Calculated properties

Within LAK on r²SCAN geometries, a Zn atom (bonded to 4 O; 3.84 Å from the defect) at an O vacancy with one H 2.1 Å away (charge -1; as H on metal; the missing O was bonded to 1 Ga and 2 Zn; the metals nearest to the vacant site are Ga at 1.4 Å, Zn at 1.7 Å, Zn at 1.7 Å, Zn at 2.9 Å and Ga at 3.2 Å) in amorphous Ga-Zn oxide (Ga:Zn = 1:5) (remark: such values missed their lab check; a learned potential made the glass; metals trap two of the electrons, and in HSE06 such forms are almost never as stable as charge +1; the sign means little, as η is near 1) is found to have a nuclear quadrupole coupling constant C_Q of ⁶⁷Zn of 27.1 MHz.